HfVS4 (space group P-4m2)
functional: PBEsol
formation energy: -0.9 eV per atom

NbTaMo2 (space group Fm-3m)
functional: rSCAN
remark: doubtful: it includes the strain energy of another functional's geometry
formation energy: -0.2 eV per atom

tetragonal YSi2TaO8 (space group I-4m2, #119)
functional: PBE
remark: doubtful: it includes the strain energy of another functional's geometry
formation energy: -3.1 eV per atom

trigonal Cu-Co-Au-Sn compound CuCo2AuSn2 (space group P-3m1, #164)
functional: LDA
remark: doubtful: it includes the strain energy of another functional's geometry
formation energy: 0.1 eV per atom

orthorhombic manganese nickel phosphide Mn4NiP (space group Pccm, #49)
functional: PBE
formation energy: 0.0 eV per atom

orthorhombic Mg2Hg2SeTe3 (space group Pmm2, #25)
functional: PW91
remark: doubtful: it includes the strain energy of another functional's geometry
formation energy: -0.6 eV per atom

monoclinic ordered Al2S1.5Se1.5 (space group P2/m, #10)
functional: LDA
formation energy: -1.0 eV per atom

1T-PtS2
functional: MACE-MPA-0 (machine-learned potential)
remark: doubtful: it includes the strain energy of another functional's geometry
formation energy: -0.3 eV per atom
lab value: formation enthalpy -26 kcal/mol (298 K)

rhombohedral sodium tantalum niobium oxide Na2TaNbO6 (space group R3, #146)
functional: PBEsol
formation energy: -2.6 eV per atom

trigonal magnesium cadmium tin oxide MgCdSn4O6 (space group P3m1, #156)
functional: PBEsol
formation energy: -1.2 eV per atom

D03 Fe3Ga
functional: PET-OMat-S (machine-learned potential)
formation energy: -0.1 eV per atom

CdSn2ZnO4 (space group P4mm)
functional: AM05
remark: doubtful: it includes the strain energy of another functional's geometry
formation energy: -1.1 eV per atom